Simulation summary

r²SCAN, for the best-conducting or the mean polarisation run on C1 In1 La3 (Pm-3m, #221) (remark: above a zero of ε1 at 0.46 eV that is too damped to count) finished: energy of the first plasmon for the polarisation of highest conductivity or averaged over polarisations = 7.35 eV
r²SCAN run on Al1 V4 W3 (Im-3m, #229) finished: middle principal plasma frequency normalised by the highest = 1, solar absorptance αs (flat surface) = 37 %, light transmittance τv of a layer of thickness 10 nm under daylight illumination = 22 %, −ε1/ε2 at 633 nm = 0.15, reflectance R at λ = 633 nm = 58 %, variation of reflectance R with polarisation at 633 nm = 0 points
r²SCAN, harmonic run on K3 O4 Pa1 (Cmmm, #65) finished: lowest zone-center optical phonon frequency from r2SCAN (imaginary modes shown as negative) = -35 cm^-1, highest zone-centre mode frequency from r²SCAN, neglecting LO–TO splitting = 627 cm^-1, r2SCAN frequency of the softest cell-doubling mode (imaginary shown as negative) = -30 cm^-1, phonon ω_min (r2SCAN, negative if imaginary, else 0) = -35 cm^-1, r²SCAN maximum phonon frequency ω_max = 674 cm^-1
r²SCAN+rVV10 run on cobalt antimony sulfide (P2₁3, #198) finished: total magnetic moment per atom = 0.00 μ_B/atom
r²SCAN run on Ca1 In5 O8 (R-3m, #166) finished: total magnetic moment per atom = 0.00 μ_B/atom
LDA run on chalcopyrite copper aluminum disulfide finished: bulk modulus B0 = 99 GPa [measured: bulk modulus = 94 GPa (chalcopyrite)]
r²SCAN run on B6 Hf5 (Cmmm, #65) finished: volumetric mass density = 11.97 g/cm^3, energy above the lowest-energy combination of other phases = 17 meV atom⁻¹, energy of cohesion = 7.13 eV/atom, density of states at the Fermi energy = 0.31 per eV per atom
r²SCAN run on B2 Cr1 Nb2 (P4/mbm, #127) finished: volumetric mass density = 7.54 g/cm^3, energy above the lowest-energy combination of other phases = 23 meV atom⁻¹, energy of cohesion = 6.40 eV/atom, density of states at the Fermi energy = 0.27 per eV per atom
r²SCAN+U with independent particles and r²SCAN+U's gap, where absorption reaches 1 per μm run on Hf1 O6 V2 (C2/m, #12) (remark: by direct transitions alone, 0.13 eV above the indirect gap) finished: absorption onset (α = 1 μm⁻¹) = 1.54 eV
r²SCAN run on Ag1 Cd1 Cu1 Si1 Te4 (I-4, #82) finished: volumetric mass density = 5.74 g/cm^3, energy above the lowest-energy combination of other phases = 5 meV atom⁻¹, energy of cohesion = 2.93 eV/atom
r²SCAN with the gap of HSE06, with independent particles run on LuTa3O9 (P21/m) finished: max. principal optical refractive index extrapolated to zero photon energy = 2.17, E0 (Wemple-DiDomenico model) = 8.4 eV
r²SCAN run on Hf5CuSb3 (P63/mcm) finished: V/N = 20.1 Å³ per atom
phonons alone in r²SCAN, at 300 K run on Mo1 N1 Zr1 (P4/nmm, #129) finished: electron λ_mfp (300 K, r2SCAN) = 7.2 nm
r²SCAN run on Ir1 O12 Sc6 (R-3, #148) finished: largest local moment = 1.18 μB, magnetisation μ0M = 0.00 T, FM stabilisation energy against the most favourable competing order = -4 meV per magnetic atom
r²SCAN run on antifluorite beryllium carbide finished: κph,a (300 K, r2SCAN BTE) = 108.89 W/m-K, κph(300 K) parallel to b from the Peierls–Boltzmann equation at the r²SCAN level = 108.89 W/m-K, c-axis lattice thermal conductivity at 300 K from the Boltzmann transport equation with r2SCAN = 108.89 W/m-K, phonon mean free path at 50% cumulative lattice thermal conductivity at 300 K (BTE, r2SCAN) = 62.9 nm, isotropic average of the lattice thermal conductivity tensor at 300 K without isotopic disorder (phonon Boltzmann equation, r2SCAN meta-GGA) = 109.97 W/m-K, four-phonon contribution to the total scattering rate of heat-carrying phonons at 300 K (BTE, r2SCAN) = 8.1 % [measured: thermal conductivity = 21 W/(m K) (cubic, 293 K)]
Boltzmann equation in the hybrid HSE06 run on rubidium tetrafluoroaluminate (Pmmn, #59), temperature: 300 finished: HSE06-BTE ⟨κl⟩ at 300 K = 2.79 W/m-K, lattice thermal conductivity along the least conductive direction at 300 K (BTE, HSE06) = 0.82 W/m-K, highest-to-lowest directional ratio of lattice thermal conductivity κl at 300 K obtained by solving the BTE with HSE06 = 4.63, HSE06 mean relative line width of the phonon modes at 300 K from the Peierls-Boltzmann equation = 6.13 %, coherence (tunnelling) conductivity normalised to total κL at 300 K (HSE06 + BTE) = 21.76 %
r²SCAN+U, with HSE06's ε∞ run on Li1 O6 V3 (R3, #146) finished: maximum thickness-extensional electromechanical coupling k_t² = 3.3 %, maximum longitudinal piezoelectric voltage coefficient = 24.5 mV m/N, max. harvester FoM e31,f²/ε = 8.1 GPa, max. thickness-shear k² = 5.5 %
r²SCAN+rVV10 run on zircon-type scandium phosphate, (1 0 0) surface finished: E_surf = 0.94 J m⁻²
TASK run on KSr2TaO5 (Immm) finished: calculated Eg^dir − Eg (TASK) = 0.05 eV
HSE06 run on Bi2 O1 Ra4 (I4mm, #107) finished: calculated direct gap Eg^dir = 1.05 eV
HSE06, on the structure from r²SCANh, of the electrons alone, at long wavelengths run on Au1 O6 Sm3 (P-1, #2) finished: HSE06 refractive index = 2.096, HSE06 birefringence = 0.268
r²SCAN+DMFT at 600 K with a fixed double counting, paramagnetic, with an assumed rate for phonons run on Fe3Co (P4/mmm) finished: electrical resistivity at 600 K from dynamical mean-field theory = 69 μΩ·cm, S(600 K) from paramagnetic DMFT = -1 μV K⁻¹
r²SCAN run on C11b tungsten disilicide finished: bulk modulus B0 = 235 GPa [measured: bulk modulus = 222 GPa]
r²SCAN run on InVO4 (Cmcm) finished: volumetric mass density = 4.69 g/cm^3, energy above the lowest-energy combination of other phases = -44 meV atom⁻¹, energy of cohesion = 5.35 eV/atom [measured: InVO4 (phase not stated): density = 4.61 g/cm³ (crystalline phase)]